DFT results

| Formula | Symmetry | Functional | Result |
|---|---|---|---|
| YRuIrGa2 | I-4m2 | r2SCAN | 4d-projected local density of states at the Fermi level per eV per yttrium atom 0.22; 4d-projected local density of states at the Fermi level per eV per ruthenium atom 0.30; 5d-projected local density of states at the Fermi level per eV per iridium atom 0.14; 4s-projected local density of states at the Fermi level per eV per gallium atom 0.014; 4p-projected local density of states at the Fermi level per eV per gallium atom 0.22 |
| La3RuBr3 | I4132 | r²SCAN+rVV10 | 5d-projected local density of states at the Fermi level per eV per lanthanum atom 1.02; 4f-projected local density of states at the Fermi level per eV per lanthanum atom 0.064; 4d-projected local density of states at the Fermi level per eV per ruthenium atom 0.12; 4p-projected local density of states at the Fermi level per eV per bromine atom 0.073 |